Simulation summary

optB88-vdW//r2SCAN+rVV10 predicts that the reaction [C4H10O3P]H* + MoCl5 → [C4H10O3P]MoCl4* + HCl at a full inhibitor layer of butylphosphonic acid (bound by BuPO3H2 + OH* → PC4H10O3* + H2O; 3.3 per nm²) on amorphous HfO2 with 6.7 OH per nm² (1.19 nm² cell) (remark: not checked against measurements; an unconfirmed saddle; one patch of a glass that a learned potential made) has a transition-state energy (relative to the separated reactants) of 0.08 eV and an activation barrier (from the adsorbed state) of 0.84 eV.

RPBE gives the Cu adatom on Al/Cu-terminated θ-CuAl2(101) (surface reconstructed within the as-cleaved cell, lowest-energy structure found) (remark: the same calculation in r2SCAN missed its lab check on pure metals' adatoms; its lowest form is Cu on Al's site plus Al adatom; a lower path may exist; this form of the face wouldn't be stable in equilibrium; the path runs obliquely to this direction) a migration barrier (along [-1-11]) of 0.88 eV, an activation energy of diffusion, formation plus migration (along [-1-11], stoichiometric crystal at 300 °C) of 1.04 eV, a migration barrier counted from the lowest metastable state on its path (along [-1-11]) of 0.72 eV, a migration barrier (across [-1-11]) of 0.88 eV, an activation energy of diffusion, formation plus migration (across [-1-11], stoichiometric crystal at 300 °C) of 1.04 eV and a migration barrier counted from the lowest metastable state on its path (across [-1-11]) of 0.72 eV.

ωB97M-V//ωB97X-D3(BJ) gives the gas-phase dissociation GeHMe2⁻ → GeMe2 + H⁻ (remark: not checked against measurements; a structure keeps a stray imaginary mode) a dissociation energy at 0 K of 2.74 eV.

r2SCAN predicts that a Ga atom (bonded to 4 O at 1.86 to 1.90 Å) in amorphous In-Ga oxide (In:Ga = 1:1) (defect-free, quenched sample 2) (remark: such values missed their lab check; a learned potential made the glass) has a quadrupole coupling C_Q of ⁷¹Ga of -10.1 MHz and a field-gradient asymmetry η of 0.66.

r2SCAN gives F solute atom at the [001] symmetric tilt Σ5 (310) grain boundary in face-centred cubic Rh (substituted for the most compressed Rh atom, one solute atom per 0.91 nm² of grain boundary) (remark: this method missed its lab check) a segregation energy from a substitutional site in bulk Rh (negative if bound) of 0.00 eV.

transition-state theory on HSE06-D3(BJ)//r2SCAN+rVV10 gives the ligand transfer O* + CF4 → O-CF3* + F*, which hands F to a top Zn atom (originally bonded to 3 O) on bare wz-ZnO(10-10) (in-plane supercell area: 1.34 nm2) (remark: not checked against measurements) a log10 of the rate of crossing the barrier in s⁻¹ (from the gas at 1 Torr, per free site, 150 °C) of -25.5, a log10 of the rate of crossing the barrier in s⁻¹ (from the gas at 1 Torr, per free site, 250 °C) of -20.1, a log10 of the rate of crossing the barrier in s⁻¹ (from the gas at 1 Torr, per free site, 350 °C) of -16.5, a log10 of the rate constant of crossing the barrier in s⁻¹ (from the adsorbed state, 150 °C) of -17.7, a log10 of the rate constant of crossing the barrier in s⁻¹ (from the adsorbed state, 250 °C) of -12.0 and a log10 of the rate constant of crossing the barrier in s⁻¹ (from the adsorbed state, 350 °C) of -8.2.

r2SCAN on r2SCAN+rVV10 geometries gives the reaction Si-O + H2O → Si-OH + H-O of one molecule with one Si-O bond in low-density SiO2 glass (a single typical 1.63 Å bond between the attacked Si (bound to 4 O) and the leaving O (bound to 2 Si, bond angle 127°)) (remark: the same calculation in r2SCAN+rVV10 missed its lab check on reaction energies; the glass is a bond-switching model; other bonds change too) a reaction energy (from the free gas and the empty glass, negative if favourable) of 0.51 eV.

r2SCAN predicts that orthorhombic Pca21 HfO2 in which Al takes 12.5% of the metal sites by filling one adjacent metal plane after another normal to the a axis and 3.12% of the O atoms are removed to balance the charge (at zero stress, Hf28Al4O62 supercell without domain walls, tensor axes: 1 long axis, 3 along P (P = 0 in fluorite)) (remark: not checked against measurements; the polar phase is strongly distorted) has an elastic constant C44 of 88 GPa, an elastic constant C55 of 40 GPa and an elastic constant C66 of 90 GPa.